Computed values

compound & space group & system & theory & remark & result \\
\hline
Cd2MgS2Se & Cm & - & DFT-LDA & - & computed widest gap near the Fermi level 1.155 eV; computed gap between filled and empty levels 1.155 eV \\
Sn2CdO2Br2 & C2/m & two-dimensional structure, 2-layer & rVV10 & - & ionization potential 5.91 eV \\
Ag8Ge (100) & I4/mmm & t_film = 17.2 Å & DFT-LDA & doubtful: it includes the strain energy of another functional's geometry & surface energy 1.29 J/m² \\
TlO3Cl (11-20) & R3m & t_film = 6.0 Å & GAM & - & electron affinity 2.15 eV \\